When an As vacancy in the interfacial region between Al2O3 and the Ga-terminated GaAs(001) substrate (d = 4.7 Å from interface 1 on the GaAs side, upper GaAs (001) face with cation termination contacting Al2O3, 4×Ga coordination) is calculated with r2SCAN (remark: one site in one model; the defect moves or rebonds away from this site; the same calculation in HSE06 missed its lab check), the Fermi level position above the GaAs VBM where the stable charge state changes between -1 and -3 is 0.67 eV.